{"compound": "CaBe2Ge2", "space_group": "P4/nmm", "system": "(100) facet, 8.1 Å film", "method": "SevenNet-0 (machine-learned potential)", "surface formation energy [J m⁻²]": 0.67}
{"compound": "AuIn2Sn2", "space_group": "C2/m", "system": "(001) surface, 12.7 Å film", "method": "PET-OMAD-S (machine-learned potential)", "surface formation energy [J m⁻²]": 0.39}
{"compound": "InGaMgO4", "space_group": "R3m", "system": "(11-20) surface, 8.5 Å film", "method": "DFT-PBE", "surface formation energy [J m⁻²]": 1.09}
{"compound": "Sr2ZrTiO6", "space_group": "I4/m", "system": "(100) facet, 11.2 Å film", "method": "DFT-PBEsol", "surface formation energy [J m⁻²]": 1.10}
{"compound": "hcp Pd", "system": "(0001) facet, 11.4 Å film", "method": "optB86b-vdW", "surface formation energy [J m⁻²]": 1.67, "experiment": "Pd (fcc, Fm-3m): mean surface energy = 2.1 J/m²"}
{"compound": "Ti3HfCN3", "space_group": "R3m", "system": "(11-20) surface, 4.6 Å film", "method": "PET-OMat-S (machine-learned potential)", "surface formation energy [J m⁻²]": 2.93}
{"compound": "In3GaTe2Se2", "space_group": "C2", "system": "(100) facet, 8.1 Å film", "method": "DFT (LDA)", "remark": "doubtful: it includes the strain energy of another functional's geometry", "surface formation energy [J m⁻²]": 0.18}
{"compound": "TiNbO4", "space_group": "Cmmm", "system": "(100) facet, 13.4 Å film", "method": "optB88-vdW", "remark": "doubtful: it includes the strain energy of another functional's geometry", "surface formation energy [J m⁻²]": 0.95}
{"compound": "Zn2SeTe", "space_group": "P3m1", "system": "(11-20) facet, 4.1 Å film", "method": "DFT-PBE", "remark": "doubtful: it includes the strain energy of another functional's geometry", "surface formation energy [J m⁻²]": 0.16}
{"compound": "Ga2AlPAs2", "space_group": "P3m1", "system": "(11-20) surface, 4.0 Å film", "method": "DFT-PBE", "surface formation energy [J m⁻²]": 0.51}
{"compound": "In3As2Sb", "space_group": "P3m1", "system": "(11-20) facet, 6.6 Å film", "method": "PBE+D3", "remark": "doubtful: it includes the strain energy of another functional's geometry", "surface formation energy [J m⁻²]": 0.57}
{"compound": "monoclinic AlNbO4", "system": "(100) facet, 11.7 Å film", "method": "SevenNet-0 (machine-learned potential)", "surface formation energy [J m⁻²]": 1.28}
{"compound": "ScBN2", "space_group": "C2/m", "system": "(001) facet, 9.8 Å film", "method": "PET-OMat-S (machine-learned potential)", "surface formation energy [J m⁻²]": 0.46}
{"compound": "PtTe", "space_group": "R-3m", "system": "(10-11) facet, 10.1 Å film", "method": "DFT-PBE", "remark": "doubtful: it includes the strain energy of another functional's geometry", "surface formation energy [J m⁻²]": 0.68}
{"compound": "Ga2Al3PAs4", "space_group": "I-4m2", "system": "(100) facet, 6.0 Å film", "method": "PET-MAD-S 1.6 (machine-learned potential)", "surface formation energy [J m⁻²]": 0.86}
{"compound": "hexagonal MoP", "system": "(11-20) facet, 9.7 Å film", "method": "PET-OMAD-S (machine-learned potential)", "surface formation energy [J m⁻²]": 2.53}
{"compound": "α-quartz GeO2", "space_group": "P3221", "system": "(0001) surface, 11.4 Å film", "method": "RPBE", "remark": "doubtful: it includes the strain energy of another functional's geometry", "surface formation energy [J m⁻²]": 0.57}
{"compound": "PdSi", "space_group": "P213", "system": "(001) surface, 4.9 Å film", "method": "DFT-r2SCAN", "remark": "doubtful: it includes the strain energy of another functional's geometry", "surface formation energy [J m⁻²]": 0.64}
{"compound": "AlBNP", "space_group": "Cm", "system": "(010) facet, 6.1 Å film", "method": "DFT-PBEsol", "surface formation energy [J m⁻²]": 0.81}
{"compound": "Ca2SnGe", "space_group": "Amm2", "system": "(010) facet, 7.0 Å film", "method": "DFT-PBEsol", "surface formation energy [J m⁻²]": 0.93}
{"compound": "La2Ni2Ga3Al", "space_group": "Cmmm", "system": "(100) surface, 6.4 Å film", "method": "DFT-r2SCAN", "remark": "doubtful: it includes the strain energy of another functional's geometry", "surface formation energy [J m⁻²]": 1.33}
{"compound": "LiAg2", "space_group": "P2/m", "system": "(001) facet, 20.2 Å film", "method": "DFT-PBE", "remark": "doubtful: it includes the strain energy of another functional's geometry", "surface formation energy [J m⁻²]": 0.66}
{"compound": "Si2CGe", "space_group": "P3m1", "system": "(11-20) facet, 6.8 Å film", "method": "DFT-PBE", "remark": "doubtful: it includes the strain energy of another functional's geometry", "surface formation energy [J m⁻²]": 0.32}
{"compound": "FeB-type TiSi", "system": "(001) facet, 10.0 Å film", "method": "DFT (LDA)", "remark": "doubtful: it includes the strain energy of another functional's geometry", "surface formation energy [J m⁻²]": 2.83}
{"compound": "Si4C3Ge", "space_group": "Cm", "system": "(010) facet, 6.4 Å film", "method": "DFT-PBEsol", "surface formation energy [J m⁻²]": 1.17}
{"compound": "In5As2Sb3", "space_group": "R3m", "system": "(11-20) facet, 9.0 Å film", "method": "DFT-r2SCAN", "surface formation energy [J m⁻²]": 0.43}
{"compound": "W2GeSi3", "space_group": "Amm2", "system": "(010) facet, 6.9 Å film", "method": "DFT-PBE", "surface formation energy [J m⁻²]": 2.06}
{"compound": "Ga3AlP2As2", "space_group": "R3m", "system": "(11-20) facet, 5.9 Å film", "method": "DFT-r2SCAN", "remark": "doubtful: it includes the strain energy of another functional's geometry", "surface formation energy [J m⁻²]": 0.89}
{"compound": "MgCdZnO3", "space_group": "P3m1", "system": "(11-20) facet, 6.3 Å film", "method": "SevenNet-l3i5 (machine-learned potential)", "surface formation energy [J m⁻²]": 1.18}
{"compound": "Ga3AsSb2", "space_group": "I-4m2", "system": "(100) surface, 6.3 Å film", "method": "PBE+D3(BJ)", "remark": "doubtful: it includes the strain energy of another functional's geometry", "surface formation energy [J m⁻²]": 0.70}
{"compound": "Ag4WO4", "space_group": "I4/mmm", "system": "(001) facet, 4.8 Å film", "method": "DFT (LDA)", "surface formation energy [J m⁻²]": 0.37}
{"compound": "BaCd2P2", "space_group": "P-3m1", "system": "(11-20) facet, 6.7 Å film", "method": "DFT-r2SCAN", "surface formation energy [J m⁻²]": 0.69}